* Ag7Al (Fm-3m, No. 225), substitutional tin on the aluminum site, 1 in every 4 substituted: MS-PBEl average DOS within approximately ±0.4 eV of the Fermi level 0.249 states/eV per atom
* SrGe2P2 (R-3m): rev-vdW-DF2 average DOS within approximately ±0.4 eV of the Fermi level 0.072 states/eV per atom
* Zr3RhCu2Al3 (P31m, No. 157), neutral zirconium vacancy, cell size N_atoms = 27: AM05 average DOS within approximately ±0.4 eV of the Fermi level 0.777 states/eV per atom
* Pd3Au2In2 (R-3m): HSE12s average DOS within approximately ±0.4 eV of the Fermi level 0.273 states/eV per atom
* VPd2Cu (Cmmm, No. 65): DFT-r2SCAN average DOS within approximately ±0.4 eV of the Fermi level 0.824 states/eV per atom
* HfRuGe (Cc, No. 9), substitutional bismuth on the germanium site (next to 3 Hf and 6 Ru), 1 in every 12 substituted: DFT-HSE06 average DOS within approximately ±0.4 eV of the Fermi level 0.233 states/eV per atom
* Nb5Ru (C2/m, No. 12), substitutional tantalum on the niobium site (site 1 of 3), 1 in every 20 substituted: DFT-HSE06 average DOS within approximately ±0.4 eV of the Fermi level 0.675 states/eV per atom
* Mn9Fe3Co2Ge2 (Pm): DFT-PBEsol (remark: doubtful) average DOS within approximately ±0.4 eV of the Fermi level 1.157 states/eV per atom, spin polarization ratio near the Fermi energy 24.94 %, max. atomic spin moment ms 2.110 Bohr magnetons, mixing enthalpy with respect to R-3m Fe6CoGe and R-3m Mn6CoGe 12.41 meV atom⁻¹